Q: What does r2SCAN+rVV10//rev-vdW-DF2 give for the surface reaction NH3_ads → NH2_ads + H_ads on Mo(110) with 8.0 × 10¹⁴ cm⁻² of preadsorbed O (1.12 nm² cell) (remark: the same calculation in rev-vdW-DF2 missed its lab check on clean surfaces' barriers)?
A: The transition-state energy relative to the adsorbed reactant is 0.98 eV, the reverse activation energy relative to the separately adsorbed products is 1.39 eV and the transition-state destabilization relative to the clean surface, both energies referenced to the gas (positive = less stable) is 0.17 eV.

Task: estimate the optB88-vdW//rev-vdW-DF2 result for the reaction RhCp(CO)2* → Rh(cyclo[CCHCHCHCH])(CO)2* + H* on Rh(111) precovered with 12.7 H per nm² (1.57 nm² cell) (remark: the same calculation in rev-vdW-DF2 missed its lab check on clean surfaces' barriers).
Answer: transition-state energy relative to the adsorbed reactant 1.35 eV, transition-state energy referenced to the vapour-phase reactant -1.24 eV and transition-state destabilization relative to the clean surface, both energies referenced to the gas (positive = less stable) 1.19 eV

Q: What does rev-vdW-DF2 give for splitting of chemisorbed AlClI2 into adsorbed AlI2 and a chlorine adatom on Al-terminated Al3Ti(110) (remark: this method missed its lab check)?
A: The transition-state energy relative to the adsorbed reactant is 0.18 eV and the transition-state energy referenced to the vapour-phase reactant is -2.15 eV.

Q: What does optB88-vdW//rev-vdW-DF2 give for the reaction CO2* → CO* + O* on Si-terminated hexagonal MoSi2(10-11) (remark: the same calculation in rev-vdW-DF2 missed its lab check)?
A: The transition-state energy relative to the adsorbed reactant is 0.27 eV and the transition-state energy referenced to the vapour-phase reactant is -0.34 eV.